Calculated properties

($\bar{2}$01)-oriented freestanding β-Ga$_2$O$_3$ (C2/m) film 6 cation layers thick, indexing cell 12.2 × 3.0 × 5.8 Å, surface cell 2×1, H$_2$O coverage per face: 1 per 45 Å² by PBEsol on r2SCAN+rVV10 geometries (remark: the same calculation in r2SCAN+rVV10 missed its lab check) → surface energy σ (mean of both faces, relative to the crystal and free H2O at 0 K) 0.4 J m⁻², average adsorption energy E$_{ads}$ per H$_2$O molecule, referenced to the clean slab (negative if favourable) -1.337 eV
a free-standing (010) film of 6 cation layers cut from polar orthorhombic (Pca21) HfO2, polar axis c, 1×2 cell, bare by r2SCAN on r2SCAN+rVV10 geometries (remark: not checked against measurements) → surface energy σ (mean of both faces) 2.1 J m⁻², excess energy over the monoclinic bulk crystal (space group P21/c) 631.2 meV per cation, parent-crystal ΔE vs. bulk monoclinic (P21/c) 61.7 meV per cation, abs(E$_{vac}$(top face) − E$_{vac}$(bottom face)) 0.00 eV
a free-standing (110) film of 13 cation layers cut from anatase (I41/amd) TiO2, bare by r2SCAN on r2SCAN+rVV10 geometries (remark: not checked against measurements) → surface energy σ (mean of both faces) 1.3 J m⁻², abs(E$_{vac}$(top face) − E$_{vac}$(bottom face)) 0.01 eV
unsupported (001) nanosheet comprising 6 cationic layers of orthorhombic Pca21-ZrO$_2$, polarization along the c axis, (1×2) surface cell, 1 O²⁻ added to the positive side and 1 removed from the negative side per 53 Å² by one-shot HSE06 on r2SCAN+rVV10 orbitals and geometries (remark: not checked against measurements) → surface energy σ (mean of both faces) 1.7 J m⁻², excess energy over the monoclinic bulk crystal (space group P21/c) 547.7 meV per cation, parent-crystal ΔE vs. bulk monoclinic (P21/c) 62.4 meV per cation
cobalt disilicide, (112) face, unreconstructed fluorite lattice, miscut from (111), terraces capped by a whole Si-Co-Si triple layer, energetically preferred edge in PBEsol with chemical potentials halfway between their limits, 5-coordinate Si as the most undercoordinated atom, 1 additional Si atom per repeat compared with the bulk and terraces by r2SCAN+rVV10 on rescaled PBEsol geometries (remark: not checked against measurements) → surface energy σ (chemical potentials midway between the pure elements' limits) 2.2 J m⁻²
substrate-free Hf$_{0.5}$Zr$_{0.5}$O$_2$ film 12 cation layers thick, cut parallel to the (112) plane of the tetragonal P42/nmc crystal, Miller indices referred to a 3.6 × 3.6 × 5.2 Å cell, alternating Hf and Zr planes, clean surface by PBEsol on r2SCAN+rVV10 geometries (remark: not checked against measurements; it may have no barrier to the lower form; only metastable) → surface energy σ (mean of both faces) 1.6 J m⁻², excess energy over the monoclinic bulk crystal (space group P21/c) 407.3 meV per cation, abs(E$_{vac}$(top face) − E$_{vac}$(bottom face)) 0.00 eV
cubic scandium trialuminide (#221), (110) face, outer planes as cut: Al2/AlSc/Al2/AlSc at depths of 0.0/1.4/2.9/4.3 Å by RPBE//rev-vdW-DF2 (remark: not checked against measurements) → surface energy σ (at mid-range chemical potentials) 1.2 J m⁻²
orthorhombic titanium monosilicide (#62), (111) face, outer planes as cut: Ti/Ti/Si/Ti at depths of 0.0/0.3/0.5/0.7 Å, axes: 6.5 × 3.6 × 5.0 Å by rev-vdW-DF2 (remark: not checked against measurements) → surface energy σ (at mid-range chemical potentials) 2.9 J m⁻², surface energy σ (Si-poor limit) 2.8 J m⁻², surface energy σ (Si-rich limit) 2.9 J m⁻²